| formula | symmetry | system | method | remark | isotropic ²⁷Al HFCC [MHz] | ²⁷Al dipolar hyperfine coupling b (A∥ = a_iso + 2b) [MHz] |
|---|---|---|---|---|---|---|
| wurtzite AlN | P63mc | Li on Al's site next to O on N's site, charge 0, spin 1/2, about Cs symmetry, nucleus: Al with 4 N at 1.87 to 1.91 Å, 1.89 Å from the atom with the most spin, mean of 2 alike | DFT-HSE06 | the isotropic part lacks core polarization | -26.6 | 0.98 |